Calculated properties

Within RPBE//r2SCAN+rVV10, the reaction La(OH)3* → La vacancy + La(OH)3(g) at a top La atom (originally bonded to 8 Cl) on LaCl3(10-10) (1.96 nm² cell) (remark: not checked against measurements) is found to have a desorption energy of the etch product of 3.27 eV. The reaction Hf(Me2amd)* + 3 F* → Hf vacancy + HfF3(Me2amd)(g) (Me2amd = N,N'-dimethylacetamidinate) at a top Hf atom (originally bonded to 6 F; already out on the surface, 6.3 Å from its lattice site) on fluorinated m-HfO2(-111) with 18.3 F/nm² (rebuilt surface structure, A_cell = 1.31 nm²) was studied in ωB97M-V//r2SCAN+rVV10 (remark: not checked against measurements; the surface has many rebuilt forms, and lower ones may exist; the surface is metastable, as it has a lower form), where its desorption energy of the etch product equals 2.75 eV. Within RPBE//r2SCAN+rVV10, the reaction Sn(C2H5)2* + 2 F* → Sn vacancy + SnF2(C2H5)2(g) at a top Sn atom (originally bonded to 6 F) on SnF4(001) (1.65 nm² cell) (remark: not checked against measurements; a state may be metastable) is found to have a desorption energy of the etch product of 0.01 eV. The reaction Sr(OCH3)2* → Sr vacancy + Sr(OCH3)2(g) at a top Sr atom (originally bonded to 7 F) on SrF2(111) (1.29 nm² cell) was studied in r2SCAN+rVV10 (remark: not checked against measurements), where its desorption energy of the etch product equals 6.44 eV.